First-principles data

HSE06 on r²SCAN geometries predicts that an O atom (bonded to 3 In and 1 Zn at 2.00 to 2.21 Å) in a-InGaZnO (In:Ga:Zn = 5:1:6) (quenched structure 5, no defects) (remark: such values missed their lab check; a learned potential made the glass) has a quadrupole coupling C_Q of ¹⁷O of -2.67 MHz.

DFT-r2SCAN gives an O atom (bonded to 2 In and 2 Zn; 3.76 Å from the defect) at an O vacancy (charge +2; the missing O was bonded to 1 In, 1 Ga and 2 Zn; nearest metals Zn at 2.2 Å, Ga at 2.3 Å, Zn at 2.4 Å, In at 2.6 Å and Zn at 3.4 Å) in amorphous In-Ga-Zn oxide (In:Ga:Zn = 2:1:3) (remark: such values missed their lab check; a learned potential made the glass) a quadrupole coupling C_Q of ¹⁷O of -3.13 MHz and a field-gradient asymmetry η of 0.51.

HSE06 on r²SCAN geometries gives an O atom (bonded to 2 In and 1 Ga at 1.85 to 2.33 Å) in amorphous ternary oxide containing indium and gallium in a mole ratio of 3 to 1 (quenched structure 7, no defects) (remark: such values missed their lab check; a learned potential made the glass) a quadrupole coupling C_Q of ¹⁷O of 5.61 MHz.

HSE06 on r²SCAN geometries gives an O atom (bonded to 2 In and 1 Zn at 2.01 to 2.10 Å) in amorphous ternary oxide containing indium and zinc in a mole ratio of 2 to 1 (quenched structure 8, no defects) (remark: such values missed their lab check; a learned potential made the glass) a quadrupole coupling C_Q of ¹⁷O of 5.79 MHz.

DFT-r2SCAN gives an O atom (bonded to 2 In, 1 Ga and 1 Zn at 1.91 to 2.29 Å) in a-InGaZnO (In:Ga:Zn = 3:1:1) (quenched structure 7, no defects) (remark: such values missed their lab check; a learned potential made the glass) a quadrupole coupling C_Q of ¹⁷O of 3.37 MHz and a field-gradient asymmetry η of 0.68.

DFT-r2SCAN predicts that an O atom (bonded to 2 Ga and 1 Zn; 3.70 Å from the defect) at an O vacancy holding two H (charge +2; as one H on metal and a hydroxyl; the missing O was bonded to 3 Ga; nearest metals Ga at 1.6 Å, Ga at 2.6 Å, Ga at 3.0 Å, Ga at 3.3 Å and Ga at 3.3 Å) in amorphous ternary oxide containing gallium and zinc in a mole ratio of 5 to 1 (remark: such values missed their lab check; a learned potential made the glass) has a quadrupole coupling C_Q of ¹⁷O of 5.15 MHz and a field-gradient asymmetry η of 0.31.

HSE06 on r²SCAN geometries predicts that an O atom (bonded to 3 In and 1 Ga; 2.64 Å from the defect) at an O vacancy holding two H (charge +2; as one H on metal and a hydroxyl; the missing O was bonded to 1 In and 2 Ga; nearest metals Ga at 2.0 Å, Ga at 2.1 Å, In at 2.4 Å, In at 3.0 Å and Ga at 3.7 Å) in amorphous ternary oxide containing indium and gallium in a mole ratio of 2 to 1 (remark: such values missed their lab check; a learned potential made the glass; the sign means little, as η is near 1) has a quadrupole coupling C_Q of ¹⁷O of 1.81 MHz.

DFT-r2SCAN gives an O atom (bonded to 3 Ga; 3.73 Å from the defect) at interstitial H (charge -1; as a hydroxyl; nearest metals Ga at 2.4 Å, Ga at 2.5 Å, Ga at 2.5 Å, Ga at 2.7 Å and Ga at 2.8 Å) in amorphous ternary oxide containing indium and gallium in a mole ratio of 1 to 5 (remark: such values missed their lab check; a learned potential made the glass; metals trap two of the electrons, and in HSE06 such forms are almost never as stable as charge +1) a quadrupole coupling C_Q of ¹⁷O of 6.10 MHz and a field-gradient asymmetry η of 0.30.